Simulation summary

1. amorphous InGaZnO4 with a low mass density of 5.24 g cm⁻³, O atom (neighbours Ga at 1.92 Å (which has 4 O), Ga at 1.94 Å (4 O), Zn at 2.00 Å (3 O), Zn at 2.34 Å (4 O); 2.68 Å from the defect) at an O vacancy (charge 0; the missing O was bonded to 2 In and 2 Zn; nearest metals In at 1.7 Å, Zn at 1.9 Å, In at 2.1 Å, Zn at 2.1 Å and Ga at 3.4 Å): LAK ΔSCF on r²SCAN geometries (remark: not checked against measurements; a learned potential made the glass) O 1s core-level shift (CLS) from the mean O binding energy in the pristine film 0.43 eV
2. monoclinic hafnium dioxide, Pd substituting for Hf (Pd_Hf), charge 0, atom: O with 1 Pd at 1.96 Å and 2 Hf at 2.07 to 2.10 Å, 2.0 Å from the defect: r²SCAN ΔSCF (remark: such values missed their lab check) O 1s binding energy shift with respect to the corresponding site in the pristine bulk 0.45 eV, O 1s BE shift referenced to the mean over O sites in the pristine host 0.21 eV, O 1s BE shift due to initial-state effects, relative to the same lattice site in the pristine bulk 1.05 eV, final-state term of the O 1s CLS (referenced to the equivalent site in the defect-free bulk) -0.60 eV